Calculated properties

tetragonal Hf2Si(101)/hexagonal WSe2(0001) stack; r2SCAN+rVV10; minimum atom–atom distance between film and substrate: 2.66 Å; interface dipole potential step ΔV: -0.683 eV
Fm-3m Al(100) on P-1 Bi4O7(100); r2SCAN+rVV10; minimum atom–atom distance between film and substrate: 1.73 Å; interface dipole potential step ΔV: -0.133 eV
cubic SrF2(110)/trigonal SiO2(10-11) stack, lattice match 2; r2SCAN+rVV10; minimum atom–atom distance between film and substrate: 1.61 Å
P-3m1 HfTe2(0001) on F-43m AlAs(110); r2SCAN+rVV10; minimum atom–atom distance between film and substrate: 3.54 Å; interface dipole potential step ΔV: 0.0245 eV
orthorhombic NiSi(001)/cubic C(100) stack; r2SCAN+rVV10; minimum atom–atom distance between film and substrate: 1.90 Å; interface dipole potential step ΔV: -1.30 eV
face-centered cubic Al(100)/orthorhombic CaZrO3(010) stack; r2SCAN+rVV10; minimum atom–atom distance between film and substrate: 1.85 Å; interface dipole potential step ΔV: 1.59 eV
tetragonal Ti5Se4(110)/monoclinic ZrO2(11-1) stack; r2SCAN+rVV10; minimum atom–atom distance between film and substrate: 1.89 Å; interface dipole potential step ΔV: 0.0461 eV
tetragonal Ti5Te4(100)/orthorhombic inverse perovskite Sr3SiO(100) stack; r2SCAN+rVV10; minimum atom–atom distance between film and substrate: 2.87 Å; interface dipole potential step ΔV: 2.11 eV
Pm-3m YZn(111) on P-3m1 SnS2(0001); r2SCAN+rVV10; minimum atom–atom distance between film and substrate: 2.34 Å; interface dipole potential step ΔV: -2.82 eV
cubic YH2(111)/bixbyite Gd2O3(110) stack, lattice match 2; r2SCAN+rVV10; minimum atom–atom distance between film and substrate: 2.23 Å; interface dipole potential step ΔV: 1.40 eV
hexagonal Ru(10-10)/tetragonal Sr2ZnN2(110) stack; r2SCAN+rVV10; minimum atom–atom distance between film and substrate: 2.03 Å; interface dipole potential step ΔV: 2.71 eV
cubic TiN(100)/half-Heusler DyNiSb(100) stack; r2SCAN+rVV10; minimum atom–atom distance between film and substrate: 1.87 Å; interface dipole potential step ΔV: -0.824 eV
Im-3m W(110) on Pnma Ca3SiO(110), fit 3; r2SCAN+rVV10; minimum atom–atom distance between film and substrate: 2.55 Å; interface dipole potential step ΔV: 2.17 eV
I4/mmm WSi2(110) on R-3 MgTiO3(0001); r2SCAN+rVV10; minimum atom–atom distance between film and substrate: 2.63 Å; interface dipole potential step ΔV: 1.11 eV
bcc Cr(100)/stannite-type Cu2CdSnTe4(001) stack; r2SCAN+rVV10; minimum atom–atom distance between film and substrate: 2.52 Å; interface dipole potential step ΔV: -0.696 eV
orthorhombic CuSe2(010)/tetragonal Cu2ZnGeS4(001) stack; r2SCAN+rVV10; minimum atom–atom distance between film and substrate: 2.36 Å; interface dipole potential step ΔV: 0.282 eV